First-principles data

According to harmonic transition-state theory on RPBE//rev-vdW-DF2, the CH2CH(CH2)O* + O* → CH2CH(CH)O* + OH* step on the (211) surface of Rh has a log10 of the forward rate constant in s⁻¹ (200 °C, per site at unit coverages) of 0.2, a log10 of the forward rate constant in s⁻¹ (300 °C, per site at unit coverages) of 2.4, a log10 of the forward rate constant in s⁻¹ (400 °C, per site at unit coverages) of 4.0 and a log10 of the backward rate constant in s⁻¹ (300 °C, per site at unit coverages) of 1.3. According to harmonic transition-state theory on r2SCAN+rVV10//rev-vdW-DF2, the formation of Mo(NH2)Cl3* and Cl* from Mo(NH2)Cl4* on the Mo/N-terminated β-Mo2N(001) slab (remark: the same calculation in rev-vdW-DF2 missed its lab check on barriers; may include the slab's own magnetism) has a log10 of the forward rate constant in s⁻¹ (200 °C) of 10.1, a log10 of the forward rate constant in s⁻¹ (300 °C) of 10.6, a log10 of the forward rate constant in s⁻¹ (400 °C) of 10.9 and a log10 of the backward rate constant in s⁻¹ (300 °C, per site at unit coverages) of 3.5.